1. C2GaV (11-20) (P63mc, no. 186), 8.2 Å thin film: GGA-PBEsol electron affinity 4.14 eV
2. S2Se2SnZr (Pm, no. 6), ultrathin sheet, 3 layers thick: HSE (remark: doubtful) electron affinity 6.44 eV
3. SnGe (F-43m), (110) surface, 8.8 Å film, hydrogen-capped: rev-vdW-DF2 electron affinity 4.20 eV
4. InGaSe2 (C2/m), sheet, 4 layers: RPBE+D3 electron affinity 4.05 eV
5. carbon (001) (Ia-3, no. 206), film thickness: 6.7 Å, termination: H: GGA-PBEsol electron affinity 0.98 eV
6. ordered Ge0.5Si0.5O2 (001) (P21/c, no. 14), 7.0 Å thin film: HSE06@PBE electron affinity 3.69 eV
7. cesium chloride, thin film exposing the (110) face, thickness: approx. 14 Å: GGA-PBEsol electron affinity 0.95 eV
8. aluminium oxychloride (Pmmn, no. 59), ultrathin sheet, 2 layers thick: PBE+D3(BJ) electron affinity 2.09 eV